First-principles data

At the HSE03 level, AgCu3Cl4 (#215) (remark: doubtful: it includes the strain energy of another functional's geometry) shows an E_mix (ref. CuCl and AgCl, both F-43m) of 9.071 meV atom⁻¹.